cubic V₃Fe (Pm3̄n), -1.5% biaxial strain in the (001) plane
functional: AM05
volume: 11.8 Å^3/atom

orthorhombic Bi₂TeO₆ (Ccce)
functional: MACE-MPA-0 (machine-learned potential)
volume: 14.9 Å^3/atom

monoclinic Y₃Ga₂InN₆ (C2/m)
functional: HSE06
volume: 12.7 Å^3/atom

rhombohedral NaLiSe (R3̄m)
functional: PBEsol+D3
volume: 19.7 Å^3/atom

CaYPd4Mg2 (P-6m2)
functional: MACE-MPA-0 (machine-learned potential)
volume: 20.3 Å^3/atom

trigonal MgHg₅Se₄Te₂ (P3m1)
functional: PBEsol+D3
volume: 30.1 Å^3/atom

orthorhombic ordered Mo₀.₅W₀.₅Rh₂Cu (Cmmm)
functional: HSE06
volume: 13.5 Å^3/atom

tetragonal ScTaO₄ (I4₁/a)
functional: r²SCAN+D3(BJ)-ATM
volume: 10.8 Å^3/atom